ZrO2 (Pca2₁) doped with Te at 3.12% of the cation sublattice (stress-free, one quasi-random Zr31TeO64 cell, uniform polarization reversal with the polar and spacer layers swapping roles) was studied in r2SCAN (remark: not checked against measurements), where its total energy change on polarization reversal with the dopant configuration frozen equals 0.0 meV per formula unit and its half the switched polarization along c equals 49.7 μC cm⁻². Within PBEsol, polar o-HfO2 with 6.25% of the cations replaced by Fe and 1.56% of the O sites left vacant as compensation (stress-free, one quasi-random Hf30Fe2O63 cell, uniform polarization reversal with the polar and spacer layers swapping roles) (remark: not checked against measurements) is found to have a total energy change on polarization reversal with the dopant configuration frozen of 12.7 meV per formula unit and a half the switched polarization along c of 50.4 μC cm⁻². polar o-ZrO2 with 6.25% of the cations replaced by Y and 1.56% of the O sites left vacant as compensation ((001) film at +3% biaxial strain, one quasi-random Zr30Y2O63 cell, uniform polarization reversal through the tetragonal structure) was studied in LDA (remark: not checked against measurements; the tetragonal structure is no minimum here, so the path may pass by others), where its total energy change on polarization reversal with the dopant configuration frozen equals 10.8 meV per formula unit and its half the switched polarization along c equals 41.9 μC cm⁻². Within r2SCAN, polar orthorhombic (Pca21) Hf0.5Zr0.5O2 with Ga on 12.5% of the cation sites and Ta on 12.5% of the cation sites (stress-free, one quasi-random Hf12Zr12Ga4Ta4O64 cell, uniform polarization reversal with oxygen crossing the cation planes, through Pbcm) (remark: not checked against measurements) is found to have a total energy change on polarization reversal with the dopant configuration frozen of -2.4 meV per formula unit and a half the switched polarization along c of 92.7 μC cm⁻². Within r2SCAN+rVV10, ZrO2 (Pca2₁) doped with Ce at 6.25% of the cation sublattice ((111) film at -3% biaxial strain, one quasi-random Zr30Ce2O64 cell, uniform polarization reversal with the polar and spacer layers swapping roles) (remark: not checked against measurements) is found to have a total energy change on polarization reversal with the dopant configuration frozen of 0.0 meV per formula unit, a half the switched polarization along c of 54.6 μC cm⁻² and an out-of-plane component of the spontaneous polarization (P_s) of 33.0 μC cm⁻². Within LDA, polar o-HfO2 with 3.12% of the cations replaced by Ca and 1.56% of the O sites left vacant as compensation ((111) film at +3% biaxial strain, one quasi-random Hf31CaO63 cell, uniform polarization reversal with the polar and spacer layers swapping roles) (remark: not checked against measurements) is found to have a total energy change on polarization reversal with the dopant configuration frozen of 9.7 meV per formula unit and a half the switched polarization along c of 45.1 μC cm⁻². polar orthorhombic (Pca21) ZrO2 with La on 6.25% of the cation sites, Ge on 3.12% of the cation sites and compensating vacancies on 1.56% of the O sites (stress-free, one quasi-random Zr29La2GeO63 cell, uniform polarization reversal through the tetragonal structure) was studied in r2SCAN+rVV10 (remark: not checked against measurements), where its total energy change on polarization reversal with the dopant configuration frozen equals 19.1 meV per formula unit and its half the switched polarization along c equals 42.1 μC cm⁻². Within PBEsol, polar o-Hf0.5Zr0.5O2 with 3.12% of the cations replaced by Zn and 1.56% of the O sites left vacant as compensation (stress-free, one quasi-random Zr16Hf15ZnO63 cell, uniform polarization reversal with the polar and spacer layers swapping roles) (remark: not checked against measurements) is found to have a total energy change on polarization reversal with the dopant configuration frozen of 17.9 meV per formula unit and a half the switched polarization along c of 50.8 μC cm⁻². Within PBEsol, Hf0.5Zr0.5O2 (Pca2₁) doped with Ce at 9.38% of the cation sublattice (stress-free, one quasi-random Zr15Hf14Ce3O64 cell, uniform polarization reversal with the polar and spacer layers swapping roles) (remark: not checked against measurements) is found to have a total energy change on polarization reversal with the dopant configuration frozen of -0.1 meV per formula unit and a half the switched polarization along c of 49.8 μC cm⁻². polar o-ZrO2 with 6.25% of the cations replaced by Sc and 1.56% of the O sites left vacant as compensation ((001) film at +3% biaxial strain, one quasi-random Zr30Sc2O63 cell, uniform polarization reversal through the tetragonal structure) was studied in PBEsol (remark: not checked against measurements; the tetragonal structure is no minimum here, so the path may pass by others), where its total energy change on polarization reversal with the dopant configuration frozen equals 5.2 meV per formula unit and its half the switched polarization along c equals 38.6 μC cm⁻². Within r2SCAN+rVV10, Pca2₁ ZrO2 with 3.12% Nb on cation sites and 1.56% N on anion sites (stress-free, one quasi-random Zr31NbO63N cell, uniform polarization reversal with the polar and spacer layers swapping roles) (remark: not checked against measurements) is found to have a total energy change on polarization reversal with the dopant configuration frozen of 1.7 meV per formula unit and a half the switched polarization along c of 54.1 μC cm⁻².